DFT results

Compound; Symmetry; Method; Bulk modulus [GPa]
AsAu₃KNa₂P; R3m, no. 160; SG4; 34
AlPd₂ScSr; I4̄m2, no. 119; PBEsol; 78
Ir₄NiW₅; P4/mmm, no. 123; PET-OMat-S (machine-learned potential); 304
SnSi3CGe3; Amm2; PBEsol; 76
SeTe₃W₂; Cm, no. 8; rVV10; 42
Mo₂NbV; Fm3̄m, no. 225; PBEsol; 235
Ge₄Ni; P4/nbm, no. 125; PBEsol; 79
AuS₄ScSn; Imma, no. 74; MACE-MPA-0+D3(BJ) (machine-learned potential); 92
InN₂Sc₃; P6₃/mmc, no. 194; HSE06; 133
Ge₃Mn₁₂Si; Pm3̄m, no. 221; MACE-MPA-0 (machine-learned potential); 131
CoRh2SeS3; R-3m; SevenNet-0 (machine-learned potential); 98
Fe₃RuY₂; P6₃/mmc, no. 194; PBEsol; 125
M-yttrium niobate; -; r2SCAN; 152
Ni₄O₈SiSn; F4̄3m, no. 216; r2SCAN; 198
LaMgSn; Fmmm, no. 69; HSE06; 53
Pt5Ge2; C2/c; PBEsol; 194